{"compound": "tetragonal MnFeAl₃Si", "space_group": "P4₂/mnm", "system": "no spin", "method": "r2SCAN meta-GGA", "volumetric mass density [g/cm^3]": 4.99, "cohesive energy Ec [eV atom⁻¹]": 4.11}
{"compound": "tetragonal RhAu₂Al₆", "space_group": "I4/mmm", "method": "r2SCAN meta-GGA", "volumetric mass density [g/cm^3]": 6.91, "energy relative to competing phases [meV/atom]": 51, "cohesive energy Ec [eV atom⁻¹]": 4.32, "total density of states (TDOS) at EF [per eV per atom]": 0.35}
{"compound": "orthorhombic ThMnAl(2 1 1) surface", "space_group": "Imma", "method": "r2SCAN meta-GGA", "surface energy γ [J m-2]": 1.39}
{"compound": "monoclinic Rb₆As₂TeSe₃S₄", "space_group": "P2₁/m", "system": "start: r²SCAN", "method": "G0W0 from r2SCAN", "smallest vertical quasi-particle gap at the G₀W₀ level with an r²SCAN reference [eV]": 3.69, "lowest direct bandgap relative to the fundamental bandgap (one-shot GW from r2SCAN) [eV]": 0.00}
{"compound": "Sn2NbSiS6", "space_group": "P1", "method": "r2SCAN+rVV10", "mean atomic volume [Å3/atom]": 23.3}
{"compound": "rhombohedral Li₂MoTcO₆", "space_group": "R3", "method": "r2SCAN+U", "volumetric mass density [g/cm^3]": 5.03, "energy relative to competing phases [meV/atom]": 73}
{"compound": "hexagonal lanthanum(III) oxide(112̄2) surface", "method": "r2SCAN meta-GGA", "surface energy γ [J m-2]": 1.00}
{"compound": "monoclinic NiCo₃F₁₂", "space_group": "C2/c", "method": "r2SCAN+U", "volumetric mass density [g/cm^3]": 4.15, "energy relative to competing phases [meV/atom]": 8}
{"compound": "CrNi2Ga2", "space_group": "P4/nmm", "method": "r2SCAN meta-GGA", "mean atomic volume [Å3/atom]": 12.2}
{"compound": "orthorhombic TiTaF₇", "space_group": "Fmmm", "method": "r2SCAN+U+rVV10", "volumetric mass density [g/cm^3]": 4.28}
{"compound": "orthorhombic B₅C₂", "space_group": "Pnma", "method": "r2SCAN meta-GGA", "mean atomic volume [Å3/atom]": 7.2}
{"compound": "NiW2O6", "space_group": "P21/c", "method": "r2SCAN meta-GGA", "mean atomic volume [Å3/atom]": 10.8}
{"compound": "monoclinic Al₄TaNb₃O₁₆", "space_group": "Pm", "method": "r2SCAN meta-GGA", "formation energy from the elements [eV atom⁻¹]": -3.12}
{"compound": "triclinic Cu₃Re₂O₁₀", "space_group": "P1̄", "method": "r2SCAN+U+rVV10", "mean atomic volume [Å3/atom]": 13.9}
{"compound": "SbI3F6", "space_group": "C2", "method": "optB86b-vdW", "net spin moment [μB per atom]": 0.00}
{"compound": "orthorhombic Ga₃AlO₆", "space_group": "Pna2₁", "method": "r2SCAN meta-GGA", "net spin moment [μB per atom]": 0.00}